Ba₂GaO₃Br (P4/nmm, No. 129) by HSE06 → calculated energy band gap 3.28 eV